Calculated properties

Calculations on the reaction O-H* + Ni(dmap)2 → O-Ni(dmap)* + Hdmap (Ni(dmap)2 = bis(1-dimethylamino-2-propoxo)nickel) on amorphous SiO2 with 4.1 OH per nm² (1.45 nm² cell) with optB88-vdW//r2SCAN+rVV10 (remark: r2SCAN+rVV10 missed its lab check on barriers; a spin crossing wasn't calculated; a structure isn't fully relaxed; an unconfirmed saddle; its electronic state is in doubt; one patch of a glass that a learned potential made; the path was followed in a higher electronic state; the slab has a lower form) yield an activation barrier relative to the adsorbed state of 0.52 eV and a transition-state energy referenced to the reactants at infinite separation of -1.69 eV.
Calculations on the reaction MoOF3* + H2 → MoHOF2* + HF on amorphous HfO2 with 6.7 OH/nm², functionalized by O-H* + MoOF4 → O-MoOF3* + HF (1.19 nm² of surface per supercell) with HSE06-D3(BJ)//r2SCAN+rVV10 (remark: not checked against measurements; an unconfirmed saddle; one patch of a glass that a learned potential made; the precursor's own reaction is doubtful) yield an activation barrier relative to the adsorbed state of 0.97 eV and a transition-state energy referenced to the reactants at infinite separation of 0.86 eV.
With RPBE//r2SCAN+rVV10, we obtain for the reaction Mo(CO)6 → MoC5O5* + CO* on clean (010) surface of orthorhombic NiSi (Pnma, b < a and b < c) (1.13 nm² of surface per supercell) (remark: r2SCAN+rVV10 missed its lab check on barriers; the slab has a lower form) an activation barrier relative to the adsorbed state of 0.11 eV and a transition-state energy referenced to the reactants at infinite separation of 0.89 eV.
Calculations on the reaction Si-H* + RuO4 → Si-(RuO4·H)* on (2×1)-reconstructed Si(100) with each dimer capped by one NH2 and one H (NH2 groups all on the same side of the row) (1.18 nm² of surface per supercell) with r2SCAN+rVV10 (remark: this method missed its lab check on barriers; a lower path may exist; a lower, reacted state exists; an electron probably moves on adsorption) yield an activation barrier relative to the adsorbed state of 0.13 eV.